Compound	Space group	Case	Theory	Remark	Result
CH2CHCH2-precovered Rh(211) (2.8 CH2CHCH2 per nm²) with adsorbed N2H4	-	simulation cell of 1.07 nm² in the surface plane	rev-vdW-DF2	this method missed its lab check on clean surfaces	adsorption energy (negative if bound) -1.30 eV; change in adsorption energy from the clean surface (positive if weaker) 0.49 eV
pristine GaN(10-10)	-	N atom (bonded to 2 C and Si, and to Ga of the surface) of intact adsorbed SiH3(NiPr2), adsorbed at a surface density of 1.01 × 10¹⁴ per cm²	r2SCAN+rVV10	at best metastable, as a reacted form is lower	shortest bond length N-C 1.52 Å; longest bond length N-C 1.53 Å; bond length N-Si 1.79 Å; bond length N-Ga (to the surface) 2.29 Å; height above the adsorbate-free surface's top heavy atom 2.2 Å
MFM capacitor at V = 0 (film: Pca21 Hf0.5Zr0.5O2 (001), both electrodes: Mo (110))	-	8 cation planes thick, ordered alloy, bcc Mo strained to fit the film, abrupt single-domain model, polarization counted from cubic fluorite, with Ti in place of all the outermost cations at its top interface, at the bottom electrode	PBEsol with a finer k-mesh on r2SCAN+rVV10 geometries	the same calculation in r2SCAN+rVV10 missed its lab check; includes any change in the interface's bonding	change in the electron barrier on polarization switching (pointing away from the electrode minus toward it) 0.01 eV
diamond cubic Si	-	point defect Si_i, N↑ − N↓ equivalent to 1 μB at q = +1 and 0 μB at q = 0, higher-lying local minimum at q = +1	DD-r2SCAN	one charge is never the lowest (negative U)	mass-weighted displacement ΔQ between the charge states (+1/0) 5.58 amu^½ Å; largest displacement of an atom between the charge states (+1/0) 0.86 Å
Ru2Al3	I4/mmm	antisite disorder, long-range order parameter 0.00, where 1 is ordered and 0 random, begun with parallel moments, atoms at rest, averaged over directions	r2SCAN + Kubo-Greenwood on PBEsol geometries	not checked against measurements; the lattice partly rebuilt itself on relaxing; a cell changed shape, which a film might not allow; this functional tends to overestimate metals' moments; relaxed without spin	residual resistivity of one spin channel alone (spin parallel to the starting moments) 450 μΩ cm; residual resistivity of one spin channel alone (spin antiparallel to the starting moments) 450 μΩ cm
quartz (SiO2)	P3221	Mg_Si-Mg_Si associate, energetically preferred configuration in each charge state	DD-r2SCAN	the supercell may bias an open shell's anisotropy; depends on the cell's size; not checked against measurements	lowest principal value of the elastic dipole (positive if it expands the crystal) (charge -1, Fermi level at the valence band top) -3.1 eV; middle principal value of the elastic dipole (positive if it expands the crystal) (charge -1, Fermi level at the valence band top) 7.2 eV; highest principal value of the elastic dipole (positive if it expands the crystal) (charge -1, Fermi level at the valence band top) 14.5 eV
Co diffusion in the fcc Ir matrix, away from grain boundaries	-	-	r2SCAN meta-GGA	this method missed its lab check	migration barrier of the pair of substitutional Co and a vacancy on Ir sites 2.41 eV
gallium zinc oxide (amorphous, 1 Ga per 5 Zn)	-	Zn atom (neighbours O at 1.92, 1.97 and 1.98 Å; H at 1.66 Å; nearest metal Zn at 2.52 Å; 1.66 Å from the defect) at interstitial H (charge -1; as H on metal; nearest metals Zn at 1.7 Å, Zn at 1.7 Å, Ga at 2.9 Å, Zn at 3.2 Å and Zn at 3.2 Å)	HSE06 on r2SCAN geometries	such values missed their lab check; a learned potential made the glass; usually not the lowest form at this charge	quadrupole coupling C_Q of ⁶⁷Zn -15.7 MHz; field-gradient asymmetry η 0.78
rock salt GaN with Zn on 25% of the cation sites and W on 8.33% of the cation sites	-	stress-free, one quasi-random Ga32Zn12W4N48 cell	HSE06 on r2SCAN+rVV10 geometries	this method missed its lab check	calculated band gap (counting any defect levels) 2.0 eV
bare Mo(110)	-	C atom (bonded to 2 H, N and C; one of 4 alike) of intact adsorbed SiH2(NEt2)2, coverage 0.65 per nm²	r2SCAN ΔSCF on r2SCAN+rVV10 geometries	its lab check passed, but had no case like this; at best metastable, as a reacted form is lower	core-level C 1s binding energy (from the Fermi level, calibrated to one measured line) 285.75 eV
Ni(iPr-dad)2 adsorbed on Al/Ni-terminated NiAl(110) precovered with 7.3 CH3 per nm²	-	1.64 nm² cell, iPr-dad: 1,4-diisopropyl-1,4-diazabutadiene	RPBE//rev-vdW-DF2	the same calculation in rev-vdW-DF2 missed its lab check on clean surfaces	adsorption energy (negative if bound) 0.52 eV; change in adsorption energy from the clean surface (positive if weaker) 0.07 eV
indium zinc oxide (amorphous, 1 In per 3 Zn)	-	O atom (bonded to 1 In and 3 Zn at 1.93 to 2.13 Å), pristine structure from quench run 5	LAK on r2SCAN geometries	such values missed their lab check; a learned potential made the glass	quadrupole coupling C_Q of ¹⁷O 1.51 MHz
the aqueous cleavage of the Hf-N bond of Hf(OH)3-NHHf(OH)3 (a cluster model of the oxidised surface of a nitride of Hf) by H3PO4	-	3 further explicit waters, etchant at 1 mol/L, a path on which the metal first binds the new group	PBE0-D3(BJ)/SMD//B3LYP-D4	this method missed its lab check; another path, with a much lower barrier, may be taken instead; rough, as its top isn't a saddle; the metal has fewer neighbors than in many solids, so may react far more easily than its film; the metal may hold too few waters; ωB97M-V's barriers on metals are below measured ones; forms with a further bridge, which can be much lower, were left out	Gibbs energy barrier at 25 °C (largest rise from the reactants or any minimum reached first) 58.0 kJ/mol; log10 of the Eyring rate per bond in s⁻¹ (25 °C, 1 mol/L of etchant) 2.6
OH-terminated anatase TiO2(001) (4.7 terminal OH nm⁻²)	-	surface Ti atom (bonded to 5 O, and to O of the adsorbate; 1.5 Å below the adsorbate-free surface's top heavy atom) beside the adsorbed product of the step O-H* + Ti(OMe)4 → O-Ti(OMe)3* + MeOH, adsorbed at a surface density of 0.78 × 10¹⁴ per cm²	r2SCAN+rVV10	the real surface's full reconstruction is left out; the product may have lower forms	shortest bond length Ti-O 1.91 Å; longest bond length Ti-O 2.01 Å; bond length Ti-O (to the adsorbate) 2.01 Å
ZnInGaO4	R3m	point defect W_Zn, ordered host, 1×10²⁰ defects per cm³ in charge state +4, excluding free-carrier scattering	r2SCAN + T-matrix and Boltzmann transport	this method missed its lab check on dopants that give free carriers; the defect's scattering is probably a little low; the real, disordered material conducts heat much less well	mean phonon-defect scattering rate (0.5 THz) 0.093 ns⁻¹; mean phonon-defect scattering rate (1 THz) 2.0 ns⁻¹
reaction Si3H8* → SiH3SiHSiH3* + H* on Ru/Si-terminated CsCl-type RuSi(110) with 6.2 CO per nm² preadsorbed	-	simulation cell of 0.97 nm² in the surface plane	harmonic transition-state theory on rev-vdW-DF2	this method missed its lab check on clean surfaces' barriers; it may split as it lands; the barrier may be too high, as the path starts above the reactants' lowest state	log10 of the forward rate constant in s⁻¹ (200 °C) 4.1; log10 of the forward rate constant in s⁻¹ (300 °C) 5.7; log10 of the forward rate constant in s⁻¹ (400 °C) 6.8
monoclinic HfO2	P21/c	point defect S_O, +4 charge state, on the oxygen site with 3 hafnium neighbors between 2.04 and 2.14 Å	r2SCAN meta-GGA	metastable, as the same atoms form a lower defect	Bader charge of O (one atom 3.6 Å from the defect's centre) -1.29 e; Bader charge of O (one atom 3.7 Å from the defect's centre) -1.35 e; Bader charge of Hf (one atom 3.8 Å from the defect's centre) 2.65 e; Bader charge of O (one atom 4.1 Å from the defect's centre) -1.32 e
amorphous In-Ga oxide (In:Ga = 1:5)	-	In atom (with a share of the trapped electrons; neighbours O at 2.15, 2.17, 2.19 and 2.44 Å; H at 1.89 Å; nearest metal Ga at 2.66 Å; 1.74 Å from the defect) at an O vacancy holding one H (charge -1; as H on metal; the missing O was bonded to 1 In and 2 Ga; nearest metals Ga at 1.6 Å, In at 1.7 Å, Ga at 2.2 Å, Ga at 3.3 Å and In at 3.4 Å)	HSE06 on r2SCAN geometries	such values missed their lab check, which had only other elements; a learned potential made the glass; metals trap two of the electrons, and in HSE06 such forms are almost never as stable as charge +1; includes a lasting rearrangement of the glass	quadrupole coupling C_Q of ¹¹⁵In -125 MHz; field-gradient asymmetry η 0.83
RuCl2(CO)3 adsorbed on Al/Ru-terminated RuAl(110)	-	-	optB88-vdW//rev-vdW-DF2	the same calculation in rev-vdW-DF2 missed its lab check on binding energies	harmonic free energy of adsorption at 10 Pa (200 °C) -3.16 eV; harmonic free energy of adsorption at 10 Pa (300 °C) -2.84 eV; harmonic free energy of adsorption at 10 Pa (400 °C) -2.53 eV
a-Si3N4 surface model with 4.3 NH2 sites and 4.3 NH sites per nm²	-	etch step (*N)2SiF2 + HF(g) + H2O(g) → (*N)SiF3 + *NH + H2O(g) (HF breaking the Si-N back bond, with H2O as the proton's relay; once the site has reacted with 1 HF), fourfold-coordinated Si, initially 1.59/1.60 Å from its F neighbors and 1.71/1.73 Å from its N neighbors, 1.71 Å bond dissociates, 1.16 nm² simulation cell	r2SCAN+rVV10	not checked against measurements; a proton is already shared or passed in the adsorbed state; one patch of a glass that a learned potential made; one site of one small amorphous model; the surface is metastable, as it has a lower form	co-adsorption energy of both molecules before reaction (negative if bound) -1.46 eV
gas-phase formation of W(CH3)4(OH)2 and CH4 from W(CH3)5(OH) and H2O by protonolysis	-	-	transition-state theory with Eckart tunneling on PBE0-D3(BJ)//ωB97X-D3(BJ)	the same calculation in ωB97M-V missed its lab check on rates	log10 of the rate constant in cm³ molecule⁻¹ s⁻¹ (100 °C, high-pressure limit) -20.9; log10 of the rate constant in cm³ molecule⁻¹ s⁻¹ (200 °C, high-pressure limit) -19.7; log10 of the rate constant in cm³ molecule⁻¹ s⁻¹ (300 °C, high-pressure limit) -18.8; log10 of the rate constant in cm³ molecule⁻¹ s⁻¹ (400 °C, high-pressure limit) -18.2
amorphous In-Ga-Zn oxide (In:Ga:Zn = 2:1:3)	-	In atom (bonded to 5 O; to 6 O without the defect; 2.66 Å from the defect) at an O vacancy (charge +2; the missing O was bonded to 2 In and 1 Zn; nearest metals Zn at 2.4 Å, Zn at 2.6 Å, In at 2.7 Å, In at 3.0 Å and In at 3.1 Å)	r2SCAN meta-GGA	such values missed their lab check, which had only other elements; a learned potential made the glass	quadrupole coupling C_Q of ¹¹⁵In 305 MHz; field-gradient asymmetry η 0.58
O vacancy holding one H in amorphous In-Sn oxide (In:Sn = 5:1)	-	mean across sites	r2SCAN meta-GGA	a learned potential made the glass; not checked against measurements; in r2SCAN it would probably ionise first at most sites	lowest single-hop barrier (charge +1, H moves among the metals) 1.69 eV
indium gallium oxide (amorphous, 2 In per 1 Ga)	-	In atom (bonded to 5 O; to 6 O without the defect; 2.99 Å from the defect) at interstitial H (charge -1; as H on metal; nearest metals Ga at 1.6 Å, In at 2.5 Å, In at 2.8 Å, In at 3.0 Å and Ga at 3.2 Å)	HSE06 on r2SCAN geometries	such values missed their lab check, which had only other elements; a learned potential made the glass; usually not the lowest form at this charge	quadrupole coupling C_Q of ¹¹⁵In 224 MHz
pristine RuO2(110) surface	-	etch step CF4(g) → CF3 (on 1 Ru) + F (on 1 Ru), where the CF3 is held only through its F, with no bond from its C to the surface (CF4 breaking its C-F bond), lateral cell area of 1.18 nm²	rev-vdW-DF2//r2SCAN+rVV10	not checked against measurements; a far lower form of the product probably exists; its electronic state is in doubt; r2SCAN+rVV10's magnetism here may be an artefact	reaction energy (from the separated reactants to the product) 1.13 eV
gallium zinc oxide (amorphous, 1 Ga per 1 Zn)	-	O atom (bonded to 1 Ga and 2 Zn; 3.52 Å from the defect) at an O vacancy (charge 0; the missing O was bonded to 2 Ga and 1 Zn; nearest metals Ga at 1.4 Å, Zn at 1.9 Å, Ga at 2.0 Å, Ga at 3.3 Å and Ga at 3.4 Å)	r2SCAN meta-GGA	such values missed their lab check; a learned potential made the glass	quadrupole coupling C_Q of ¹⁷O 5.27 MHz; field-gradient asymmetry η 0.14
H-terminated Si0.5Ge0.5(100)-(2×1) with one H per dimer atom	-	etch step (*Ge)GeH3 + *Ge-H → *Ge + *Ge + GeH4(g) (GeH4 leaving, with a neighbour's H; once the site has reacted with 2 H2), periodic slab with a lateral area of 1.22 nm²	r2SCAN+rVV10	one random arrangement of the alloy	change in the cell's outward dipole (at the transition state, from the surface before the step) 0.03 e Å; Hirshfeld charge of the reacting H atom (at the transition state) -0.07 e
amorphous In-Ga-Zn oxide (In:Ga:Zn = 3:1:1)	-	Ga atom (bonded to 5 O; 3.70 Å from the defect) at an O vacancy with one H 3.9 Å away (charge +1; as H on metal; the missing O was bonded to 1 In and 3 Zn; the metals nearest to the vacant site are Zn at 2.0 Å, Zn at 2.1 Å, Zn at 2.4 Å, In at 2.5 Å and In at 3.0 Å)	HSE06 on r2SCAN geometries	such values missed their lab check; a learned potential made the glass	quadrupole coupling C_Q of ⁷¹Ga 15.5 MHz
adatom of tantalum on the C40 TaSi2(10-12) surface whose outermost layer is silicon	-	most stable bulk-truncated termination	DFT (PBEsol)	the same calculation in r2SCAN missed its lab check on pure metals' adatoms; its lowest form is Ta on Si's site plus Si adatom; a lower path may exist; uses lower magnetic states in which it wasn't relaxed; this ideal face wouldn't be stable in equilibrium	migration barrier (along [010]) 1.64 eV; activation energy of diffusion, formation plus migration (along [010], stoichiometric crystal at 300 °C) 3.25 eV; migration barrier counted from the lowest metastable state on its path (along [010]) 1.28 eV; saddle-point energy relative to the unreconstructed defect (along [010]) 1.23 eV; migration barrier (across [010]) 2.63 eV; activation energy of diffusion, formation plus migration (across [010], stoichiometric crystal at 300 °C) 4.24 eV
the gas-phase protolysis WOCl3I + HI → WOCl2I2 + HCl	-	-	transition-state theory with Eckart tunneling on PBE0-D3(BJ)//ωB97X-D3(BJ)	the same calculation in ωB97M-V missed its lab check on rates	log10 of the rate constant in cm³ molecule⁻¹ s⁻¹ (100 °C, high-pressure limit) -20.0; log10 of the rate constant in cm³ molecule⁻¹ s⁻¹ (200 °C, high-pressure limit) -18.7; log10 of the rate constant in cm³ molecule⁻¹ s⁻¹ (300 °C, high-pressure limit) -17.8; log10 of the rate constant in cm³ molecule⁻¹ s⁻¹ (400 °C, high-pressure limit) -17.2
intermediate on the gas-phase ligand-exchange pathway MoF5 + Al(N(CH3)2)3 -> Mo(N(CH3)2)F4 + Al(N(CH3)2)2F	-	doublet, both the original and the newly formed bonds present	PW6B95-D3(BJ)//ωB97X-D3(BJ)	not checked against measurements	enthalpy at 298 K relative to the separated reactants -211.1 kJ/mol
Si dangling bond back-bonded to three O atoms near the interface of SiO2 on Si0.5Ge0.5(001) strained to Si	-	3.6 Å into the amorphous SiO2 from interface 2, total charge 0, reaction: Si-H → bare Si + H on a nearby anion	HISS	one path at one site in one model; the same calculation in HSE06 missed its lab check	forward barrier 4.07 eV; reverse barrier 1.38 eV; reaction energy (final less initial state) 2.69 eV